Computed values

- CrB-type ScSi (Cmcm), pressurized to 8 GPa: r²SCAN maximum first-shell bond length around scandium 2.897 Å, volume strain εV -6.356 %
- BaScAuTe3 (Cmcm): HSE maximum first-shell bond length around scandium 3.022 Å
- Y6ScGaN8 (P2/m), -3% biaxial strain in the (001) plane: r²SCAN maximum first-shell bond length around scandium 2.314 Å, εzz (z normal to the (001) plane) 1.485 %
- Y6ScInN8 (P2/m), +0.8% uniaxial strain along [100]: r²SCAN maximum first-shell bond length around scandium 2.371 Å, ⟨ε⊥⟩ -0.173 %
- Sc6TeSe (Amm2), +3% biaxial strain in the (001) plane: r²SCAN maximum first-shell bond length around scandium 3.448 Å, εzz (z normal to the (001) plane) -1.876 %
- Sc3Hf2ZrRu3Ir3 (Imm2), -2.25% (010) biaxial strain: r²SCAN maximum first-shell bond length around scandium 2.821 Å, εzz (z normal to the (010) plane) 1.865 %
- Ga2Sc3N5 (C2/m), +3% (010) biaxial strain: r²SCAN maximum first-shell bond length around scandium 2.328 Å, εzz (z normal to the (010) plane) -2.151 %
- YScO3 (Pnma), under uniaxial strain of +1.5% in the [100] direction: r²SCAN maximum first-shell bond length around scandium 2.125 Å, ⟨ε⊥⟩ -0.488 %